ordered Al0.2Sc0.8N [#166] was studied in WC, where its computed gap between filled and empty levels equals 0.102 eV.
Within HSE06 hybrid DFT, a neutral vacant W site (Va_W) in ordered Mo0.5W0.5STe [#187] (supercell size: 24 atoms) (remark: doubtful: the moment doesn't fit the electron count, so bands are partly filled on this k-mesh) is found to have a computed gap between filled and empty levels of 0.000 eV, a net spin moment of the cell of 1 μB and a largest spin moment on one atom of 0.078 μB.
Se substituting for S (Se_S) (next to 3 Hg and 1 Zn) in ordered Hg0.25Zn0.75S0.75Te0.25 [#156] (1 out of 12) was studied in DFT-LDA, where its computed gap between filled and empty levels equals 0.000 eV.
A neutral Ga interstitial (Ga_i) in ordered In0.875Ga0.125As0.875Sb0.125 [#8] (supercell size: 32 atoms) was studied in HSE06 hybrid DFT, where its computed gap between filled and empty levels equals 0.000 eV.
A neutral vacant B site (Va_B) in HfRh3B [#221] (supercell size: 35 atoms) was studied in HSE06 hybrid DFT (remark: doubtful: the moment doesn't fit the electron count, so bands are partly filled on this k-mesh), where its computed gap between filled and empty levels equals 0.000 eV, its net spin moment of the cell equals 1.75 μB and its largest spin moment on one atom equals 0.137 μB.
Sb2Se2Te [#166] was studied in DFT-LDA, where its computed gap between filled and empty levels equals 0.147 eV.
Within DFT (PBEsol), Ag8SF6 [#148] is found to have a computed gap between filled and empty levels of 0.055 eV.
Within r2SCAN+SOC, Se substituting for As (Se_As) (site 2 of 3) in ordered InAs0.875Sb0.125 [#146] (1 out of 14) is found to have a computed gap between filled and empty levels of 0.000 eV.
P substituting for S (P_S) (1-fold site) in BiSbOS2 [#129] (12.5% P substitution) was studied in r2SCAN+D3(BJ), where its computed gap between filled and empty levels equals 0.000 eV.
Within DFT (PBEsol), PdBi2MnO6 [#146] (remark: not the ground state; doubtful: the moment doesn't fit the electron count, so bands are partly filled on this k-mesh) is found to have a computed gap between filled and empty levels of 0.000 eV.
A neutral Se vacancy in Ge7S3SeTe3 [P1] (70-atom cell) was studied in DFT (PBEsol), where its computed gap between filled and empty levels equals 0.000 eV.
ordered In0.5Ga0.5As0.5Sb0.5 [#156] was studied in DFT (PBEsol), where its computed gap between filled and empty levels equals 0.000 eV.
I substituting for S (I_S) (site 1 of 2) in Zn3S2Te [#156] (25% I substitution) was studied in r2SCAN meta-GGA, where its computed gap between filled and empty levels equals 0.000 eV.
A neutral vacant N site (Va_N) (next to 2 Al and 2 Ga) in Ga4Al2N3P3 [#3] (supercell size: 24 atoms) was studied in r2SCAN meta-GGA, where its computed gap between filled and empty levels equals 0.000 eV.
Neutral Te on the Tl site (Te_Tl) (next to 12 Te and 2 Tl) in Tl2SnTe5 [#69] (supercell size: 32 atoms) was studied in DFT-LDA, where its computed gap between filled and empty levels equals 0.000 eV.
Within PBE0-1/3, Te substituting for Cl (site 1 of 3) in WCl4 [C2/m] (1 in 24) is found to have a computed gap between filled and empty levels of 2.202 eV, a net spin moment of the cell of 1 μB and a largest spin moment on one atom of 0.479 μB.
N substituting for O (site 8 of 9) in Al2O3 [Pm] (1 in 18) was studied in evGW0@r2SCAN, where its computed gap between filled and empty levels equals 4.704 eV.
Neutral Zn on the Ga site (Zn_Ga) (next to 2 N) in Zn3Ga2Si3N8 [#35] (supercell size: 32 atoms) was studied in HSE06 hybrid DFT, where its computed gap between filled and empty levels equals 0.000 eV.
Within AM05, neutral H at an interstitial site (H_i) in Nb2RuSi2 [#12] (supercell size: 30 atoms) is found to have a computed gap between filled and empty levels of 0.000 eV.
Within rVV10, a neutral Te vacancy (site 2 of 2) in Bi3Te2Se [P-3m1] (36-atom cell) is found to have a computed gap between filled and empty levels of 0.087 eV.
Within r2SCAN+D3(BJ), Al substituting for Sn (Al_Sn) (site 3 of 3) in TiSn3S4Se4 [#6] (1 out of 6) is found to have a computed gap between filled and empty levels of 0.000 eV.
A neutral vacant Nb site (Va_Nb) in Nb4Pt5Ge5 [#1] (supercell size: 28 atoms) was studied in rVV10, where its computed gap between filled and empty levels equals 0.000 eV.
Within DFT (PBEsol), Ga7N4P3 [#160] is found to have a computed gap between filled and empty levels of 0.000 eV.
Te substituting for I (Te_I) (site 1 of 2) in CsRb2YI6 [#146] (1 out of 18) was studied in RS-DDH, where its computed gap between filled and empty levels equals 2.919 eV, its net spin moment of the cell equals 1 μB and its largest spin moment on one atom equals 0.603 μB.
ordered Cd0.5Hg0.5S0.25Te0.75 [#160] was studied in DFT (PBEsol), where its computed gap between filled and empty levels equals 0.000 eV.
Within AM05, N substituting for O (N_O) (next to 1 W) in tungstia [#185] (1 out of 18) is found to have a computed gap between filled and empty levels of 0.000 eV.
Within r2SCAN meta-GGA, Al substituting for Hg (Al_Hg) in tiemannite (mercury(II) selenide) (1 out of 16) is found to have a computed gap between filled and empty levels of 0.000 eV.
Neutral P on the Al site (P_Al) (site 1 of 2) in Ga4Al3P7 [#44] (supercell size: 28 atoms) was studied in LC-ωPBE, where its computed gap between filled and empty levels equals 3.566 eV.
Within WC, Zn substituting for Mg (Zn_Mg) in trirutile MgBi2O6 (1 out of 4) is found to have a computed gap between filled and empty levels of 0.000 eV.
Mo substituting for Sn (Mo_Sn) in stannite copper cadmium tin sulphide (1 out of 5) was studied in DFT (PBEsol) (remark: doubtful: the moment doesn't fit the electron count, so bands are partly filled on this k-mesh), where its computed gap between filled and empty levels equals 0.000 eV.
Within r2SCAN+D3(BJ), a neutral vacant Sb site (Va_Sb) (site 1 of 5) in In7P2Sb5 [#8] (supercell size: 42 atoms) is found to have a computed gap between filled and empty levels of 0.000 eV.
La substituting for Ba (La_Ba) in antiperovskite Ba3SnO [#221] (8.33% La substitution) was studied in r2SCAN+D3(BJ), where its computed gap between filled and empty levels equals 0.000 eV.